Calculated properties

| crystal | space group | system | theory | remark | substitution energy E_sub [eV] |
|---|---|---|---|---|---|
| C15 ZrV2 | Fd-3m, #227 | Sc at the Zr position (Sc_Zr), 1 in 8 | vdW-DF-C09 | doubtful: it includes the strain energy of another functional's geometry | 0.9 |
| In5AlP4As2 | P3m1, #156 | Sn at the As position (SnAs) (next to 4 In), 1 in 8 | r²SCAN | doubtful | 1.7 |
| WS3 | Pm-3m, #221 | vanadium at the W position, 1 in 8 | r²SCAN | doubtful | -0.3 |
| CaFe2Si4O12 | C2 | N substituting for O (site 5 of 6), 1 in 24 | r2SCAN+rVV10 | not the ground state; doubtful: it includes the strain energy of another functional's geometry | 4.6 |
| ordered W0.5Mo0.5Si2 | P2_1/m, #11 | As at the Si position (AsSi) (next to 2 Mo, 5 Si and 3 W), 1 in 16 | revPBE | doubtful: it includes the strain energy of another functional's geometry | 1.2 |
| SnGeSi2O8 | Immm, #71 | Sb at the Sn position (SbSn), 1 in 4 | PET-OMat-S (machine-learned potential) | - | 1.0 |
| Sr2Pd2In | P-1, #2 | Sn at the In position (SnIn), 1 in 6 | PBEsol | - | -0.5 |
| ordered Sn0.25Si0.75 | R3, #146 | Ga at the Sn position (GaSn) (site 3 of 3), 1 in 6 | r2SCAN+rVV10 | doubtful: it includes the strain energy of another functional's geometry | 0.0 |
| Al4HfZrC5 | R3m, #160 | N at the C position (NC) (site 4 of 5), 1 in 15 | r²SCAN | - | -3.4 |
| ordered Si0.5Ge0.5 | P-6m2, #187 | Bi at the Ge position (BiGe), under +0.8% of biaxial strain in the (0001) plane, 1 in 18 | PBEsol | - | 1.3 |
| SnSi5C4Ge2 | R3, #146 | Sb at the Ge position (SbGe) (next to 3 Si and 1 Sn), 1 in 4 | PET-MAD-S 1.6+D3(BJ) (machine-learned potential) | - | 1.6 |
| Ge3N4 | I-43d | In substituting for Ge, 1 in 12 | PET-OMat-S (machine-learned potential) | - | 1.7 |
| zinc-blende AlP | F-43m, #216 | Se at the P position (SeP), 1 in 27 | r²SCAN | doubtful | 0.5 |
| AlGa3P4 | P-43m | Si substituting for Al, 1 in 4 | WC | doubtful: it includes the strain energy of another functional's geometry | 1.7 |
| Hf2NbTi5Si8 | Pmm2, #25 | Y at the Hf position (YHf) (site 1 of 2), 1 in 4 | PET-OMat-S (machine-learned potential) | - | 0.2 |
| RbAu4In2 | I4/mcm, #140 | Cs at the Rb position (CsRb), 1 in 4 | PBEsol | - | 0.2 |